DFT results

Task: estimate the r²SCAN+SOC result for the (110) face of TaOsSb (F$\bar{4}$3m, no. 216) (slab thickness = 8.7 Å) (remark: doubtful: it includes the strain energy of another functional's geometry).
Answer: surface energy 2.13 J/m2

Task: estimate the DFT-r2SCAN result for a neutral vacancy on the germanium sublattice (V_{Ge}) in ZnCu2GeS2Se2 (Fmm2) (cell size N_atoms = 32).
Answer: mean outward shift of the defect site's first shell of neighbours -0.077 Å and largest shift of a host atom 0.233 Å

Task: estimate the DFT-PBEsol result for Mn2Pd3 (I4/mmm) (remark: not the ground state).
Answer: volume 14.4 Å³/atom

Task: estimate the HISS result for the (11-20) surface of TlCrVI6 (P312) (14.2 Å film).
Answer: largest spin moment on one atom 3.750 μB

Task: estimate the DFT-HSE06 result for a substitutional Pb impurity at the In site ($\mathrm{Pb_{In}}$) (site 3 of 3) in NiIn$_6$ (P4/mmm, no. 123) (1 of 24 replaced).
Answer: density of states within about 0.4 eV of the Fermi level 0.415 states/eV per atom

Task: estimate the SevenNet-0 (machine-learned potential) result for RuTlF$_6$ (R$\bar{3}$m, no. 166).
Answer: elastic constant C44 4.48 GPa, Poisson's ratio (Hill average) 0.341, longitudinal speed of sound in a polycrystal 2.288 km/s, transverse speed of sound in a polycrystal 1.123 km/s and elastic Debye temperature 146.5 K

Task: estimate the r²SCAN+SOC result for a two-dimensional crystal of AgP$_2$F$_{12}$ (remark: doubtful: the average over energy may be far from the value at the Fermi level itself, and can even change the other way).
Answer: density of states within about 0.4 eV of the Fermi level 0.193 states/eV per atom

Task: estimate the r²SCAN+D3(BJ) result for a two-dimensional crystal of MoVS$_4$ (C2/m, no. 12) (layer count 2).
Answer: work function 6.13 eV

Task: estimate the rVV10 result for a substitutional Zr impurity at the Hf site ($\mathrm{Zr_{Hf}}$) (site 2 of 4) in Hf$_4$S$_3$Se$_4$Te (P3m1, no. 156) (25% Zr doping).
Answer: density of states within about 0.4 eV of the Fermi level 0.225 states/eV per atom

Task: estimate the r²SCAN+D3(BJ) result for a substitutional Zn impurity at the In site ($\mathrm{Zn_{In}}$) in InGaSeTe (P6$_3$mc, no. 186) (1 of 8 replaced) (remark: doubtful: the moment doesn't fit the electron count, so bands are partly filled on this k-mesh).
Answer: computed widest gap near the Fermi level 0.682 eV and computed gap between filled and empty levels 0.000 eV

Q: What does PET-OMAD-S (machine-learned potential) give for Ti4Pd2SiGe3 (Amm2)?
A: The bulk modulus is 142 GPa.

Q: What does DFT-PBEsol give for a substitutional Al impurity at the Ti site ($\mathrm{Al_{Ti}}$) in D019 Ti$_3$In (P6$_3$/mmc, no. 194) (1 of 18 replaced)?
A: The substitution energy is -0.17 eV.